r²SCAN predicts that orthorhombic CaMn2O4 (Pbcm) has an E_form of -2.50 eV atom⁻¹.

RPBE gives orthorhombic YNiC2 (Amm2) an E_form of -0.30 eV atom⁻¹.